Computed values

Task: estimate the r2SCAN result for orthorhombic SrPd$_{5}$Bi$_{2}$ in Immm.
Answer: states at the Fermi level 0.47 per eV per atom

Q: What does r²SCAN+rVV10 give for monoclinic InGaBi in P2$_{1}$/m?
A: The states at the Fermi level is 0.42 per eV per atom.

Q: What does r2SCAN give for tetragonal HfPd$_{8}$ in I4/mmm?
A: The states at the Fermi level is 0.82 per eV per atom.

Q: What does r2SCAN give for tetragonal Ba$_{5}$Au$_{3}$ in I4/mcm?
A: The states at the Fermi level is 0.66 per eV per atom.

Task: estimate the r2SCAN result for Cu6TiGeSe8 in F-43m.
Answer: states at the Fermi level 0.84 per eV per atom

Q: What does r²SCAN+rVV10 give for cubic GaTi$_{4}$Te$_{8}$ in F$\bar{4}$3m?
A: The states at the Fermi level is 0.14 per eV per atom.

Task: estimate the r2SCAN result for hexagonal Ta$_{2}$Fe$_{3}$Pt in P6$_{3}$/mmc.
Answer: states at the Fermi level 0.97 per eV per atom

Task: estimate the r2SCAN result for tetragonal PdInGa$_{4}$ in I4/mcm.
Answer: states at the Fermi level 0.25 per eV per atom